Computed values

compound & space group & theory & avg. Im ε$_{inter}$ for λ from 800 to 2500 nm \\
\hline
hafnium nickel carbide Hf$_{2}$NiC & Cmcm, #63 & r²SCAN & 19 \\
Ta-W-Pd compound TaWPd$_{6}$ & Pmm2, #25 & r²SCAN & 30 \\
Sr-Mg-Ag-Sn compound SrMgAg$_{2}$Sn$_{2}$ & P$\bar{3}$m1, #164 & r²SCAN & 20 \\
lanthanum gallium silicide La$_{2}$Ga$_{3}$Si & P$\bar{6}$m2, #187 & r²SCAN & 16 \\
ZrMnCoSi2 & I-4m2 & r²SCAN & 24 \\
V-W-Al compound VW$_{5}$Al$_{2}$ & P$\bar{4}$m2, #115 & r²SCAN & 45 \\
Mg-Pd-In compound Mg$_{5}$Pd$_{4}$In & P4/mmm, #123 & r²SCAN & 36 \\
Sc6GaTe5 & C2/m & r2SCAN+rVV10 & 8.8 \\
Y3Ga4Si2 & C2/m & r²SCAN & 17 \\
Ta$_{4}$C$_{2}$AsP & P$\bar{6}$m2, #187 & r²SCAN & 30 \\
Sc$_{4}$Sb$_{2}$O & I4/mmm, #139 & r²SCAN & 26 \\
Mg-Ti-Rh compound MgTi$_{4}$Rh$_{5}$ & P4/mmm, #123 & r²SCAN & 34 \\
Fe-Rh-Pt compound FeRhPt$_{6}$ & P4/mmm, #123 & r²SCAN & 61 \\
magnesium rhodium arsenide MgRhAs & P$\bar{6}$2m, #189 & r²SCAN & 15 \\
silver selenide Ag$_{5}$Se & P$\bar{6}$2m, #189 & r²SCAN & 23 \\
indium tin telluride InSn$_{2}$Te$_{4}$ & I$\bar{4}$2d, #122 & r2SCAN+rVV10 & 6.9 \\
Ru-Ir-Ga compound RuIrGa$_{2}$ & P4/mmm, #123 & r²SCAN & 9.7 \\
Pt-Zn-Al compound Pt$_{2}$ZnAl$_{3}$ & Pmc2$_{1}$, #26 & r²SCAN & 20 \\
ordered SrNiAs$_{0.5}$P$_{0.5}$ & P$\bar{6}$m2, #187 & r²SCAN & 15 \\
Sc$_{6}$C$_{2}$NS$_{2}$ & C2/m, #12 & r²SCAN & 10 \\
Ni6AgAl & P4/mmm & r²SCAN & 48 \\
Hf$_{4}$ON & I4$_{1}$md, #109 & r²SCAN & 23 \\
ZrGaSn & Cmcm & r²SCAN & 21 \\
Sc5Pb3 & P63/mcm & r²SCAN & 21 \\